Formula  Functional  Calculated smallest direct gap [eV]  Renormalisation factor Z at the valence-band maximum  Spectral weight of the quasiparticle peak at the CBM  Calculated Eg (with SOC) [eV]  Calculated direct band gap with SOC [eV]  observed
orthorhombic silicon(IV) selenide  GW (G₀W₀@r2SCAN)  3.73  0.78  0.80  3.49  3.73  SiSe2 (phase not stated): band gap = 2.4 eV